Computed values

r²SCAN+U predicts that CoNbO₄ (C2/m) (at T = 300 K) has a cubic-to-harmonic force ratio in percent at classical thermal displacements of 13, a four-phonon scattering as a percentage of all scattering of heat-carrying phonons of 3 and a percent of lattice heat conduction due to interband phonon tunneling of 1.
r²SCAN+rVV10 gives BaSrAuN (Cmcm) (remark: may be too low, without LO-TO splitting) a maximum phonon wavenumber of 410 1/cm.
r²SCAN + SOC gives holes in CaTiWO₆ (P3̄1c) an absolute Seebeck coefficient S(T = 900 K) at doping level N = 1e+18 cm⁻³ of 859 μV K⁻¹, an absolute Seebeck coefficient S(T = 900 K) at doping level N = 1e+19 cm⁻³ of 661 μV K⁻¹, an absolute Seebeck coefficient S(T = 900 K) at doping level N = 1e+20 cm⁻³ of 463 μV K⁻¹ and an absolute Seebeck coefficient S(T = 900 K) at doping level N = 1e+21 cm⁻³ of 266 μV K⁻¹.
r²SCAN+U gives Sr2FeGaO5 (Cmc21) (at 300 K) a cubic-to-harmonic force ratio in percent at classical thermal displacements of 17, a four-phonon scattering as a percentage of all scattering of heat-carrying phonons of 12 and a percent of lattice heat conduction due to interband phonon tunneling of 18.